DFT results

formula & symmetry & method & calculated band gap [eV] \\
\hline
Ba$_{2}$RuMgN & P4/mmm & r2SCAN+SOC & 0.0 \\
CaLi$_{4}$Sb$_{2}$ & R$\bar{3}$m & DD-RSH-CAM & 1.2 \\